At the MACE-MPA-0+D3(BJ) (machine-learned potential) level, a P_Se center in CdZn2SSe2 [#119] (1 of 10 replaced) shows a substitution energy of 1.27 eV.
At the PET-OMat-S (machine-learned potential) level, HfTiMnRh [#99] shows a formation energy of -0.59 eV per atom.